Simulation summary

r2SCAN meta-GGA run on RuAl [Pm-3m], substitutional Hf on the Al site at the [001](110) unstable stacking fault (remark: this method probably overstates the magnetism) finished: m_Hf at the fault-plane nearest site = 0.02 μB, magnetic moment of Hf far from the fault = 0.00 μB